We ran r2SCAN on a learned potential's geometries on an excess carbon atom in a-Ti35Al15N50 (mean over cells) (remark: a learned potential made the glass; too high, as those sites weren't relaxed in DFT) and found that its median energy of its other sites above the most stable is 3.43 eV. When an excess bromine atom in a-W2N (mean over cells) is calculated with r2SCAN on a learned potential's geometries (remark: a learned potential made the glass; too high, as those sites weren't relaxed in DFT), the median energy of its other sites above the most stable is 4.52 eV. We ran r2SCAN on a learned potential's geometries on an excess hydrogen atom in a-W64B20N16 (mean over cells) (remark: a learned potential made the glass; too high, as those sites weren't relaxed in DFT) and found that its median energy of its other sites above the most stable is 0.92 eV.